1. C49 ZrSi2, temperature: 1600: PET-MAD, by classical dynamics mean CLTE, 300 K to 1600 K (MD, universal potential) 12.1 ×10⁻⁶ K⁻¹
2. ScTi4N5 (scandium titanium nitride) (Immm, orthorhombic), temperature: 1600: PET-MAD, by classical dynamics mean CLTE, 300 K to 1600 K (MD, universal potential) 9.2 ×10⁻⁶ K⁻¹